First-principles data

With r2SCANh, we obtain for w-indium(III) nitride a heat of formation of -0.1 eV/atom. As measured, it has a formation enthalpy of -4.8 kcal/mol (298 K).
Calculations on CaSb4Te7 [P-3m1, No. 164] with r2SCAN yield a heat of formation of -0.4 eV/atom.